formula, symmetry, theory, magnetic moment [Bohr magnetons per atom]
Mo2SbS2, P21/m, r2SCAN, 0.00
AgBiCdSe3, Imm2, r2SCAN+rVV10, 0.00